First-principles data

monoclinic NiCuK₂Cl₆ in P2₁/c, No. 14 / r2SCAN+rVV10 / maximum altermagnetic splitting ΔE_max 0.38 eV / average altermagnetic (AM) splitting of opposite-spin bands 0.031 eV / energy of the lowest non-altermagnetic order relative to the lowest altermagnetic order 41.2 meV per magnetic atom
orthorhombic Ti₂HfN₃Br₃ in Pmmn, No. 59 / PBE / volume per atom 22.1 Å3/atom
full-Heusler SnNi₂Yb / r2SCAN / magnetic moment 0.00 μB per atom
monoclinic YRb₂CsBr₆ in P2₁, No. 4 / r2SCAN+rVV10 / volume per atom 39.1 Å3/atom
CoGeO2(OH)2 in Fdd2 / r2SCAN+U / density ρ 5.20 g/cc / decomposition energy (negative if stable) 20 meV atom⁻¹
LiDyS2 in R-3m / PBEsol / E_f -1.90 eV per atom
monoclinic Be₈Os₃B₆ in Cm, No. 8 / r2SCAN / volume per atom 8.1 Å3/atom
half-Heusler SnIrTi, no spin / r2SCAN / density ρ 10.16 g/cc / energy of cohesion 5.68 eV per atom / electronic DOS g(E_F) 1.66 per eV per atom
monoclinic Fe₃Li₅O₈ in C2, No. 5 / r2SCAN+U / density ρ 3.94 g/cc / decomposition energy (negative if stable) 17 meV atom⁻¹
cubic ZnRh₂Tb in Fm3̄m, No. 225 / PBE (remark: 4f moments left out) / magnetic moment 0.00 μB per atom
tetradymite-type Bi2Te2Se in R-3m / r2SCAN+D4 / volume per atom 33.4 Å3/atom
monoclinic Nb₉Se in C2/m, No. 12, no spin / r2SCAN / E_f -0.14 eV per atom
triclinic MoFe₂Na₂O₅ in P1̄, No. 2 / r2SCAN+U / magnetic moment 0.90 μB per atom
monoclinic NbRuAg₂O₆ in C2, No. 5, double counting: following, kelvin: 600 / PBEsol+DMFT at 600 K / proportion of states on the magnetic ions at the poorer edge of the DMFT band gap, defined as 0 if the gap is absent or set by a broad band 23 %
monoclinic NbOsAg₂O₆ in C2, No. 5 / r2SCAN / site magnetic moment (max.) 1.31 μ_B / magnetization 0.00 T / ferromagnetic stabilization energy relative to the lowest competing magnetic order -42 meV per magnetic atom
monoclinic IO₃ in C2/m, No. 12 / r2SCAN+rVV10 / E_f -0.13 eV per atom
tetragonal Al₂Mg₂Ca in I4/mmm, No. 139 / r2SCAN / E_f 0.01 eV per atom
anti-PbO-type CoSe, double counting: fixed, kelvin: 600 / PBEsol+DMFT at 600 K with a fixed double counting, paramagnetic / E_g (DMFT, paramagnetic) 0.0 eV / DMFT mass enhancement 1.7 / DMFT electronic specific heat coefficient per formula unit 13.6 mJ/(mol K²) / maximum single-axis long-lived local moment of the paramagnetic phase from DMFT 0.5 μ_B / maximum instantaneous local moment along a single axis (DMFT) 1.61 μ_B
KCuO in Cmcm / HSE06 / magnetic moment 0.00 μB per atom
Ca2WPN5 in P2 / G0W0 from r2SCAN / calculated difference between the direct and fundamental G0W0 band gaps without excitonic effects 0.22 eV
Li3Bi in R3m / r2SCAN / E_f -0.62 eV per atom; vs experimental value: Li3Bi (Fm-3m): formation enthalpy = -234 kJ/mol
V2Mn2AlC3 in P63/mmc, double counting: fixed, kelvin: 600 / PBEsol+DMFT at 600 K with a fixed double counting, paramagnetic / E_g (DMFT, paramagnetic) 0.0 eV / DMFT mass enhancement 1.7 / DMFT electronic specific heat coefficient per formula unit 25.8 mJ/(mol K²) / maximum single-axis long-lived local moment of the paramagnetic phase from DMFT 0.6 μ_B / maximum instantaneous local moment along a single axis (DMFT) 2.01 μ_B
orthorhombic Ni₃Mn₃SbAs₂ in Imm2, No. 44 / r2SCAN / density ρ 7.30 g/cc / decomposition energy (negative if stable) 16 meV atom⁻¹ / energy of cohesion 3.93 eV per atom / electronic DOS g(E_F) 0.29 per eV per atom
orthorhombic VOBr in Pmmn, No. 59 / PBE / E_f -1.61 eV per atom
K2Ti2O5 in C2/m / HSE06 / E_f -2.79 eV per atom
Cr2Be3Ga in R-3m / r2SCAN / magnetic moment 0.00 μB per atom
rhombohedral FeAs₃O₆ in R3c, No. 161 / r2SCAN+U / volume per atom 14.6 Å3/atom
tetragonal FeY₂ in I4/mcm, No. 140 / a learned potential, on a structure that the potential relaxed and DFT didn't / volume of the MLFF-optimized structure without DFT optimization 24.21 Å3/atom / E_f (MLIP energy and geometry, not DFT-relaxed) 0.113 eV per atom / ΔE_MLIP vs. competing phases (MLIP-relaxed, not DFT-relaxed) 129 meV atom⁻¹
trigonal ordered Cd₂I₂.₅Cl₀.₅ in P3m1, No. 156 / r2SCAN+rVV10 / volume per atom 34.4 Å3/atom
orthorhombic AlCuZr in Imma, No. 74 / r2SCAN / density ρ 6.19 g/cc / decomposition energy (negative if stable) 17 meV atom⁻¹ / energy of cohesion 4.85 eV per atom / electronic DOS g(E_F) 0.51 per eV per atom
Ba3Co3O8 in P21 / r2SCAN+U / site magnetic moment (max.) 2.88 μ_B / magnetization 0.00 T / ferromagnetic stabilization energy relative to the lowest competing magnetic order -258 meV per magnetic atom
KLi2MnF6 in R-3 / r2SCAN+U / density ρ 3.10 g/cc / decomposition energy (negative if stable) 72 meV atom⁻¹